1. thermal ALD of ZrSi2 onto the Si-terminated ZrSi2(021) substrate (c < a < b axis convention) from ZrI4, then SiH3N(CH3)2, doses: 10 Pa for 2 s then 100 Pa for 10 s, with 5 s purges: a mean-field microkinetic model on RPBE//rev-vdW-DF2 (worse than guessing on published processes) (remark: this model missed its lab check; some by-products' volatility is assumed; saturation is unsure, as dense layers rebuild the surface; no growth of ZrSi2; that may be false, as this functional puts deposition too far uphill) net growth per cycle (GPC) of Si at 100 °C 0.00 atoms/nm², net growth per cycle (GPC) of Zr at 100 °C 0.00 atoms/nm², net growth per cycle (GPC) of Si at 200 °C 0.00 atoms/nm², net growth per cycle (GPC) of Zr at 200 °C 0.00 atoms/nm², net growth per cycle (GPC) of Si at 300 °C 0.00 atoms/nm², net growth per cycle (GPC) of Zr at 300 °C 0.00 atoms/nm²
2. thermal ALD of TiSi2 on Si/Ti-terminated C54-TiSi2(131) (axes a < b < c) from TiCpCl3, then SiH2Cl2, doses: 10 Pa for 2 s then 100 Pa for 10 s, with 5 s purges: a mean-field microkinetic model on RPBE//rev-vdW-DF2 (worse than guessing on published processes) (remark: this model missed its lab check; the model has no sink for the precursor's carbon, so any that stays limits growth; some by-products' volatility is assumed; saturation is unsure, as dense layers rebuild the surface; no growth of TiSi2, with solid C favoured; that may be false, as this functional puts deposition too far uphill; not yet steady) net growth per cycle (GPC) of Si at 400 °C 0.00 atoms/nm², net growth per cycle (GPC) of Ti at 400 °C 0.00 atoms/nm²